Simulation summary

O4 Sn1 Zr1 (Cmmm) was studied in HSE06, where its computed minimum vertical gap between the valence and conduction bands equals 3.89 eV.